GaAl4As2P3 [I-4m2]; TM; formation energy: -0.45 eV per atom